DFT results

crystal	space group	system	observed	functional	remark	result
InGaBSb3	Cm	-	-	MACE-MPA-0 (machine-learned potential)	-	min. optical phonon freq. at Γ (imag. as negative) 30.99 cm-1
ZrTi2N2O	I4mm	-	-	GGA-PBEsol	-	min. optical phonon freq. at Γ (imag. as negative) 156.4 cm-1
MgCdZn2S4	P3m1	-2% isotropic strain within the (0001) plane	-	GGA-PBEsol	-	min. optical phonon freq. at Γ (imag. as negative) 40.40 cm-1; average high-frequency dielectric constant 5.649; static refractive index n(0) averaged over directions 2.377
cubic strontium titanate	Pm-3m	under uniaxial strain of +3% in the [001] direction	-	GGA-PBEsol	-	min. optical phonon freq. at Γ (imag. as negative) -213.4 cm-1
ScN	P63/mmc	at 10 GPa	-	PET-OMAD-S (machine-learned potential)	-	min. optical phonon freq. at Γ (imag. as negative) 283.9 cm-1
HInO2	Pmn21	-1.2% biaxial strain in the (001) plane	-	GGA-PBE	-	min. optical phonon freq. at Γ (imag. as negative) 99.70 cm-1; average high-frequency dielectric constant 4.254; static refractive index n(0) averaged over directions 2.062
TiYAl2O6	Imm2	-	-	GGA-PBE	-	min. optical phonon freq. at Γ (imag. as negative) 29.85 cm-1
Ni4TiSiO8	F-43m	in the Ni4TiGeO8 lattice	-	rigid-ion Morse (force field)	-	min. optical phonon freq. at Γ (imag. as negative) 137.4 cm-1
Ni3Al	Fm-3m	at 12 GPa	-	MACE-MPA-0 (machine-learned potential)	-	min. optical phonon freq. at Γ (imag. as negative) 207.9 cm-1
SiBr3 (hexabromodisilane)	C2/m	-	-	r2SCAN+D3(BJ)	-	min. optical phonon freq. at Γ (imag. as negative) 21.40 cm-1
MgS	P63mc	-2.25% biaxial strain in the (11-20) plane	unstrained MgS (Fm-3m): refractive index = 2.271 (at 589 nm, 298 K); unstrained MgS (rock-salt, Fm-3m): electronic permittivity = 5.11	GGA-PBEsol	-	min. optical phonon freq. at Γ (imag. as negative) 55.71 cm-1; average high-frequency dielectric constant 4.166; static refractive index n(0) averaged over directions 2.041
InGaNSb	Pmm2	-	-	SevenNet-0 (machine-learned potential)	doubtful: it relaxed to a cell whose proportions differ from the given one's by over 8%	min. optical phonon freq. at Γ (imag. as negative) 42.67 cm-1
MoReS4	-	2D slab	-	GGA-PBE	-	min. optical phonon freq. at Γ (imag. as negative) 109.1 cm-1
InS	-	sheet, on the lattice of InSe	-	PET-MAD-S 1.6 (machine-learned potential)	-	min. optical phonon freq. at Γ (imag. as negative) 38.04 cm-1
RbLiBi2O6	R32	-	-	SevenNet-0+D3(BJ) (machine-learned potential)	-	min. optical phonon freq. at Γ (imag. as negative) -210.8 cm-1
Al3PAs2	P3m1	-	-	PET-OMAD-S (machine-learned potential)	-	min. optical phonon freq. at Γ (imag. as negative) 59.95 cm-1
Ni3Pd	Fm-3m	at 2 GPa	-	GGA-PBE	-	min. optical phonon freq. at Γ (imag. as negative) 169.6 cm-1
K2CrO4 (potassium chromate)	Cmcm	-	-	GGA-PBEsol	-	min. optical phonon freq. at Γ (imag. as negative) -40.76 cm-1
Ge5Si	P-62m	-	-	DFT-LDA	-	min. optical phonon freq. at Γ (imag. as negative) 58.66 cm-1
wurtzite indium nitride	P6_3mc	+3% isotropic strain within the (10-10) plane	-	PBE+D3	-	min. optical phonon freq. at Γ (imag. as negative) 79.94 cm-1
FePt2Au	P4/mmm	-	-	GGA-PBEsol	not the ground state	min. optical phonon freq. at Γ (imag. as negative) 98.44 cm-1
WP (tungsten phosphide)	P-6m2	(0001) plane strained biaxially by +3%, remaining dimensions unchanged	-	GGA-PBE	-	min. optical phonon freq. at Γ (imag. as negative) 344.4 cm-1
α-lithium aluminate	-	(0001) plane strained biaxially by +2%, remaining dimensions unchanged	-	GGA-PBE	-	min. optical phonon freq. at Γ (imag. as negative) 211.0 cm-1
La3NaAu2O6	C2/m	-	-	MACE-MPA-0 (machine-learned potential)	-	min. optical phonon freq. at Γ (imag. as negative) -56.14 cm-1